DFT results

Crystal	Space group	Functional	Remark	Result	measured
F4 Li1 O1 Ta1	No. 85	at 0 K, the Pockels tensor	-	largest linear electro-optic coefficient at constant strain 0.00 pm/V; maximum ratio of clamped n³r to the dielectric constant in the field direction 0.00 pm/V; clamped (n³r)_max 0.0 pm/V	-
C1 Tl2 Y2	No. 164	r2SCAN+rVV10	-	degree of current spin polarization (negative when minority-spin dominated) 0.0 %; rms electron velocity at the Fermi level 5.42 10⁵ m/s; minimum plasma frequency over all directions 1.81 eV; resistivity–mean free path product 19.3 10⁻¹⁶ Ω m²; resistivity–mean free path product along the most favorable axis 14.7 10⁻¹⁶ Ω m²; ρ × λ (worst-case axis) 53.0 10⁻¹⁶ Ω m²	-
I1 Li1 Rb2 Te1	No. 129	DD-r2SCANH with spin-orbit coupling	-	calculated band gap E_g 3.9 eV	-
Au2 La1	No. 74	r2SCAN+rVV10	-	magnetic moment per atom 0.0 μB per atom	-
Hg1 O4 Si2	No. 74	r2SCAN meta-GGA	-	volume per atom 16 A^3/atom	-
Cl6 Na1 Nb1	No. 146	r2SCAN+rVV10	-	D_calc 2.59 g/cm3; cohesive energy 3.68 eV/atom	-
Au1 Cs2 F1	No. 47	r2SCAN meta-GGA	-	magnetic moment per atom 0.0 μB per atom	-
Nb	No. 229	linear response in r2SCAN	-	electron-phonon coupling constant λ 1.60	electron–phonon coupling constant = 0.98 (tunnelling)
ordered NaGa0.5Al0.5Si	No. 187	r2SCAN+rVV10	-	calculated band gap E_g 0.6 eV	-
Cu4 Sr3	No. 166	r2SCAN meta-GGA	-	r2SCAN square-wire resistivity ρ (w = 8 nm, T = 300 K) 23.3 micro-ohm cm	-
Cs2 Se5 Si2	No. 15	r2SCAN+rVV10	-	E_f -0.9 eV/atom	-
I6 Pd1 Rb2	No. 139	r2SCAN+rVV10	-	E_f -0.9 eV/atom	-
Re3BeAlSi4	I4mm	HSE06 hybrid DFT	-	E_f -0.5 eV/atom	-
I3 Lu1 Rb1	No. 194	r2SCAN+rVV10	-	D_calc 5.34 g/cm3; energy relative to the most stable decomposition products 108 meV/atom; cohesive energy 3.37 eV/atom; DOS at E_F 0.34 per eV per atom	-
Ag1 S1 Sc1 Se1	No. 216	r2SCAN meta-GGA	-	calculated min. direct gap 1.77 eV	-
Lu5YPd4	P4/mmm	r2SCAN meta-GGA	-	volume per atom 22 A^3/atom	-
O8 Pb1 Ra1 W2	No. 5	HSE06 hybrid DFT	-	calculated min. direct gap 5.26 eV	-
orthorhombic SiP2	No. 62	r2SCAN meta-GGA	-	optical permittivity ε_opt 8.54	-
Na2ThP2	P-3m1	r2SCAN+rVV10	without LO-TO splitting	top zone-centre optical mode 270 cm^-1	-
LiMnAs	R-3m	r2SCAN meta-GGA	-	calculated band gap E_g 0.6 eV	-
CaAlSiH	P4/nmm	r2SCAN meta-GGA	-	D_calc 2.35 g/cm3; energy relative to the most stable decomposition products 11 meV/atom; cohesive energy 3.63 eV/atom; DOS at E_F 0.04 per eV per atom	-
RbHf2AsS3	Pm	DFT (PBE)	-	E_f -1.4 eV/atom	-
C1 N1 Ta3	No. 186	r2SCAN meta-GGA	-	E_f -0.8 eV/atom	-
Tl4Br3Cl	P4/mmm	HSE06 hybrid DFT	-	calculated band gap E_g 2.5 eV	-